When In2Ga4P3As3 in Cm, No. 8 is calculated with DFT (PBEsol), the ΔHf is -0.27 eV/atom.
We ran GFN1-xTB (tight binding) on Si2CGe in P3m1, No. 156 and found that its DOS within ~0.4 eV of EF is 0.070 states/eV per atom.
When the (0001) surface of Mo2As2O in R-3m (18.9 Å film) is calculated with r2SCAN meta-GGA, the workfunction is 4.79 eV.
When a two-dimensional crystal of Sc3Sb2AsSe3Te6 is calculated with PET-MAD-S 1.6 (machine-learned potential) (remark: doubtful: the cell and its end members may not have kept one structure), the ΔE_mix vs. isostructural 2D ScSbSeTe2 and 2D ScAsSeTe2 is -3.084 meV/atom.
We ran r2SCAN meta-GGA on a sheet of InI in Cmcm (3 layers) and found that its valence band maximum below the vacuum level is 4.89 eV.
We ran DFT (PBE) on a thin film exposing the (100) face of BaHCl (ca. 9 Å thick) and found that its electron affinity (EA) is 1.23 eV.
When a (001) slab of HfO2 in Pbca, No. 61 (15.2-Å-thick slab) is calculated with optB88-vdW, the calculated band-gap energy is 3.75 eV. Experimentally, HfO2 (phase not stated) has a band gap of 6.0 eV (gate dielectric).
We ran PBE+D3(BJ) on a neutral vacancy on the In sublattice (V_In) in ordered CuIn0.5Ga0.5O2 in P-3m1, No. 164 (calculated in a cell of 32 atoms) and found that its total spin moment ms of the cell is 3 Bohr magnetons and its highest spin magnetic moment among all atomic sites is 0.228 Bohr magnetons.
When ordered PtGe0.5Si0.5 in P2_1/m, No. 11 is calculated with SevenNet-l3i5 (machine-learned potential), the ΔHf is -0.60 eV/atom.
We ran PBE+D3(BJ) on the (0001) surface of SnGe in R-3m (7.1 Å film, hydrogen-capped) (remark: doubtful: it includes the strain energy of another functional's geometry) and found that its excess energy per unit surface area vs. the bulk and free H2 molecules is 0.580 J/m2.
When a (110) slab of ordered Sn0.5Si0.5O2 in I4_1/amd, No. 141 (4.6-Å-thick slab) is calculated with revPBE+D3(BJ), the calculated minimum direct band gap is 1.687 eV.
We ran DFT (PBEsol) on Hf2TiCo3Ge2Si in Pm, No. 6 and found that its average distance d_avg from Ti to the 15 nearest atoms is 2.883 Å and its average distance d_avg from Hf to the 15 nearest atoms is 2.907 Å.
We ran r2SCAN+D4 on a sheet of Bi2Sb2Se3Te3 in C2/m (2 layers) and found that its electron affinity (EA) is 4.61 eV.
When the (001) surface of alpha-cristobalite GeO2 in P41212 (5.5 Å film) is calculated with DFT (PBE), the mean nearest-neighbour (NN) spacing is 1.714 Å, the distance between the top and bottom atomic planes of the slab is 5.244 Å and the separation of the closest pair of atoms is 1.640 Å.
We ran r2SCAN meta-GGA on Cl at the S position (Cl_S) (site 2 of 2) in Cd3S2Se in P3m1, No. 156 (site fraction 1/8) and found that its unit-cell parameter a is 4.253 Å, its c-axis length is 10.40 Å, its average nearest-neighbor distance at the 4-coordinate dopant site is 2.784 Å and its relative change in volume per atom is 2.453 %.
When Rb substituting for Cs in CsK3Cl4 in C2/m (1 in 4) is calculated with HSE06@PBE, the calculated maximum bandgap in the neighbourhood of the Fermi energy is 6.229 eV and the calculated HOMO-LUMO energy gap ΔEHL is 6.229 eV.